DFT results

rutile TiO2 (P42/mnm), Cu on Ti's site, charge -2, spin 1/2, about C2h symmetry, nucleus: Ti with 6 O at 1.85 to 2.12 Å, 3.44 Å from the atom with the most spin, mean of 2 alike by PBEsol on HSE06 geometries (remark: hardly checked against measurements for such a metal) -> isotropic ⁴⁷Ti hyperfine coupling a -1.30 MHz, axial ⁴⁷Ti hyperfine coupling b (A∥ = a + 2b) -0.48 MHz
hafnium zirconium oxide (HfZrO4) (Pc, #7), titanium dopant on a hafnium site (Ti_Hf), polar orthorhombic phase, Hf and Zr in alternate (001) planes, charge -1, spin 1/2, about C1 symmetry, nucleus: Ti with 7 O at 2.03 to 2.42 Å, part of the defect and with the most spin by DD-PBE0 on HSE06 geometries (remark: transition-metal guests' couplings missed their lab check; much of the isotropic part may be the PAW potential's error; the orbital term is left out, and may be large) -> isotropic ⁴⁷Ti hyperfine coupling a 42.8 MHz
β-Si3N4, titanium–vacancy complex (Ti_Si–V_N), charge -3, spin 1, on the N site with 3 Si at a mean 1.74 Å, about Cs symmetry, nucleus: Ti with 3 N at 2.02 to 2.11 Å and 2 Si at 2.48 Å, part of the defect and with the most spin by r2SCAN on HSE06 geometries (remark: transition-metal guests' couplings missed their lab check; the ground state is unsure; much of the isotropic part may be the PAW potential's error; the orbital term is left out, and may be large; in a test radical the isotropic part was over 25% off the all-electron value) -> isotropic ⁴⁷Ti hyperfine coupling a -0.06 MHz